DFT results

According to r2SCAN meta-GGA, the (010) surface of In3GaAlP5 (Imm2) (4.0 Å film) has an ionization potential of 5.6 eV. At the HSE06@PBE level, a (001) thin film of MgO (about 8 Å thick) shows an ionization potential of 6.5 eV. At the PBE0@PBE level, a (010)-oriented surface of Al₂Se₃ (Cc) (6.7 Å film) shows an ionization potential of 6.8 eV. According to GGA-PBE, a (111)-oriented surface of cubic CdF₂ (12.7 Å film) has an ionization potential of 8.3 eV. Experimentally, CdF2 (Fm-3m) has an ionisation energy of 11.7 eV (photoemission threshold, UPS).